Computed values

Hf_Pd substitutional defect in amorphous Pd80Si20, mean value over the sites sampled; r2SCAN (remark: not checked against measurements; a learned potential made the glass; some hops differ from the host atom's; sites were chosen for an easy hop of the host's atom); binding energy with an adjacent palladium vacancy, positive when binding is favorable: -0.01 eV